| compound | case | functional | remark | result |
|---|---|---|---|---|
| Sn-doped TiSi(010)/Si(110) interface (Sn on Si site) | 1.59×10¹⁴ per cm² | r²SCAN | the contact is strongly strained; an idealized interface; this method failed its lab check | energy relative to the main interface site (in place of Si, in the interior of Si) 0.73 eV; energy relative to the main interface site (in place of Si, in the fifth atomic layer of Si) 0.70 eV; energy relative to the main interface site (in place of Si, in the third atomic layer of Si) 0.62 eV; energy relative to the main interface site (in place of Si, in the first atomic layer of Si) 0.00 eV; energy relative to the main interface site (in place of Si, in the interior of TiSi) 2.30 eV |
| MoSi/amorphous Al$_2$O$_3$ gate stack | - | r²SCAN | a learned potential made the glass; this method failed a lab check: effective work function on HfO₂ | effective work function 4.388 eV |
| P4/mbm Nb3Si2(100) on Pbca PdS2(001) | - | r2SCAN+rVV10 | - | shortest distance across 2.10 Å; interface dipole -1.51 eV |
| cubic ZrRu (110)/trigonal Se (10$\bar{1}$0) interface | - | r2SCAN+rVV10 | - | shortest distance across 2.36 Å; interface dipole -0.49 eV |
| Al (110)/1L-MoS$_2$ contact | - | r2SCAN+rVV10 | - | unrelaxed work of separation 0.736 J/m²; spacing 2.415 Å; work function of the contact 4.021 eV; change of vacuum level on adding the sheet 0.528 eV |
| ScRh$_3$ in contact with InGaAs$_2$ (001) | - | r²SCAN | - | interface energy -0.28 J/m² |
| cubic FeNi$_3$ (111)/rhombohedral GeSb$_2$Te$_4$ (0001) interface | - | r2SCAN+rVV10 | this method failed a lab check: work of separation | work of separation 1.47 J/m² |
| Pd in contact with ZnSe (001) | - | r²SCAN | - | interface energy 0.61 J/m² |